Formula  Space group  System  Method  Remark  Defect formation enthalpy ΔH_f [eV]
Sr₃InO  Pmma  neutral Vac_O center, 30-atom supercell, referenced to the pure elements  r2SCAN+D3(BJ)  doubtful: it includes the strain energy of another functional's geometry  5.74